Computed values

amorphous InGaZnO4 (cooled at 3 K/ps), O atom (bonded to 1 In, 1 Ga and 2 Zn; 2.57 Å from the defect) at interstitial H (charge -1; as H on metal; nearest metals Zn at 1.8 Å, Zn at 2.0 Å, Ga at 2.0 Å, Ga at 2.8 Å and Zn at 3.1 Å) by r2SCAN (remark: such values missed their lab check; a learned potential made the glass; usually not the lowest form at this charge) → quadrupole coupling C_Q of ¹⁷O -1.68 MHz, field-gradient asymmetry η 0.79